Simulation summary

## the gas-phase dissociation SO(OH)2 → SO(OH) + OH, parent molecule: sulfurous acid
r2SCAN-D4//ωB97X-D3(BJ) results
remark: not checked against measurements
bond cleavage energy at 0 K: 2.99 eV

## gas-phase dissociation AlMe2Ph → AlMePh + CH3
B2GP-PLYP-D3(BJ)//ωB97X-D3(BJ) results
remark: not checked against measurements
bond cleavage energy at 0 K: 3.49 eV

## the gas-phase dissociation FeH(CO)2 → Fe(CO)2 + H
PBE0-D3(BJ)//ωB97X-D3(BJ) results
remark: not checked against measurements; the double hybrid and the other functionals disagree; a ground state's spin is unsure
bond cleavage energy at 0 K: 2.39 eV

## dissociation of SiH<sub>2</sub>BrI into SiHBrI and H in the gas phase
ωB97M-V//ωB97X-D3(BJ) results
remark: not checked against measurements
bond cleavage energy at 0 K: 3.76 eV

## gas-phase dissociation Nb(NtBu)(NEt2) → Nb(NEt2) + NtBu
PBE0-D3(BJ)//ωB97X-D3(BJ) results
remark: not checked against measurements; a ground state's spin is unsure
bond cleavage energy at 0 K: 4.92 eV

## dissociation of RuS<sub>2</sub> into RuS and S in the gas phase
PBE0-D3(BJ)//ωB97X-D3(BJ) results
remark: not checked against measurements; a ground state's spin is unsure
bond cleavage energy at 0 K: 3.54 eV

## dissociation of InCl<sub>2</sub>(OSiH<sub>3</sub>) into InCl(OSiH<sub>3</sub>) and Cl in the gas phase
CCSD(T)//ωB97X-D3(BJ) results
remark: not checked against measurements
bond cleavage energy at 0 K: 3.69 eV

## unimolecular gas-phase decomposition of Mg(SiH<sub>3</sub>)Cl to MgCl + SiH<sub>3</sub>
B2GP-PLYP-D3(BJ)//ωB97X-D3(BJ) results
remark: not checked against measurements
bond cleavage energy at 0 K: 2.47 eV

## gas-phase dissociation ZrCp(NH2)2 → ZrCp(NH2) + NH2
r2SCAN-D4//ωB97X-D3(BJ) results
remark: not checked against measurements
bond cleavage energy at 0 K: 4.14 eV

## gas-phase dissociation InCl3(OMe2) → InCl2(OMe2) + Cl
ωB97M-V//ωB97X-D3(BJ) results
remark: not checked against measurements
bond cleavage energy at 0 K: 3.99 eV

## dissociation of AsH<sub>2</sub>(NH<sub>2</sub>) into AsH(NH<sub>2</sub>) and H in the gas phase
ωB97M-V//ωB97X-D3(BJ) results
remark: not checked against measurements
bond cleavage energy at 0 K: 2.86 eV

## gas-phase fragmentation of Ga(OSiH<sub>3</sub>) into atomic gallium and SiH<sub>3</sub>O
r2SCAN-D4//ωB97X-D3(BJ) results
remark: not checked against measurements
bond cleavage energy at 0 K: 4.90 eV

## gas-phase dissociation Pt(MeCp)Me → Pt(MeCp) + CH3
r2SCAN-D4//ωB97X-D3(BJ) results
remark: not checked against measurements; a ground state's spin is unsure
bond cleavage energy at 0 K: 2.64 eV

## dissociation of PbBr<sub>2</sub> into PbBr and Br in the gas phase
PBE0-D3(BJ)//ωB97X-D3(BJ) results
remark: not checked against measurements
bond cleavage energy at 0 K: 2.93 eV

## dissociation of InClI<sub>2</sub> into InClI and I in the gas phase
PBE0-D3(BJ)//ωB97X-D3(BJ) results
remark: not checked against measurements
bond cleavage energy at 0 K: 2.56 eV

## unimolecular gas-phase decomposition of Si(GeH<sub>3</sub>)F<sub>3</sub> to SiF<sub>3</sub> + GeH<sub>3</sub>
PBE0-D3(BJ)//ωB97X-D3(BJ) results
remark: not checked against measurements
bond cleavage energy at 0 K: 3.31 eV